Calculated properties

LiGaSTe (Cc) by HSE06 => average volume per atom 25 Å³ per atom